PBEsol predicts that the EuIrSn₂(010) surface (Cmcm, #63) (5.5 Å film) has a spin polarization near the Fermi level of 54.25 % and a maximum local spin moment of 6.795 Bohr magnetons.
PBEsol predicts that P on the As site (PAs) in BaNbNiAs₂ (I4̄m2, #119) (1 in 10) has a mean density of states in a window of roughly ±0.4 eV centred on E_F of 0.717 states/eV per atom.
r2SCAN gives Au₄InBiSb₂ (I4/mmm, #139) a unit-cell edge length a of 5.747 angstrom and a lattice parameter c of 11.46 angstrom.
r2SCAN gives V₅Ru₆Zn (Cmmm, #65) a unit-cell edge length a of 4.213 angstrom, a lattice constant b of 12.65 angstrom, a lattice parameter c of 5.976 angstrom, a ρ_calc of 9.661 g cm⁻³, a mean NN distance of 2.544 angstrom and a closest atom–atom distance of 2.534 angstrom.
r2SCAN predicts that P on the Cu site (PCu) in tetragonal spinel GeCu₂O₄ (1 in 8) has a ΔE_sub of 0.9 eV.
PBEsol gives a (010) film of NbMo4 (about 9 Å thick ({110} on the underlying cubic axes), with W for the outermost Mo) a mean NN distance of 2.682 angstrom, a thickness between the outermost atoms of 6.861 angstrom and a substituent–host NN distance in the slab of 2.651 angstrom.
r2SCAN+SOC predicts that the (010) surface of MoPd5 (Cmmm) (11.6 Å film) has a mean density of states in a window of roughly ±0.2 eV centred on E_F of 0.847 states/eV per atom.
HSE06 predicts that Ir on the Co site (Ir_Co) in L12 VCo₃ (1 in 24) has a ΔE_sub of -1.2 eV.
r2SCAN gives NaLiRa₂Ag₂As₄ (C222, #21) a bulk modulus B of 48 GPa.
PBEsol gives the PdPbF₆(112̄0) surface (R3̄m, #166) (11.0 Å film) a surface energy σ of 0.1 J/m^2.
r2SCAN+SOC gives the (010) surface of CaZr5N6 (C2/m) (9.7 Å film) (remark: doubtful) a mean density of states in a window of roughly ±0.2 eV centred on E_F of 0.331 states/eV per atom.
r2SCAN+D3(BJ)+SOC predicts that the ScHfN₂(110) surface (P4/mmm, #123) (4.5 Å film) has an electron work function of 2.3 eV.
r2SCAN gives Hf2GaC (P63/mmc) a computed electronic band gap of 0.0 eV.
PBEsol gives the (110) surface of RuIr2Co (P4/mmm) (5.7 Å film) (remark: doubtful) a spin polarization near the Fermi level of -31.53 %.
HISS+SOC gives the (0001) surface of Nb4W3 (R-3m) (6.5 Å film) a mean density of states in a window of roughly ±0.2 eV centred on E_F of 0.999 states/eV per atom.
PET-OMAD-S (machine-learned potential) gives a neutral interstitial He atom (Heᵢ) in SrCuP (P6̄m2, #187) (24-atom cell, from the pure elements) an energy of formation of 0.9 eV.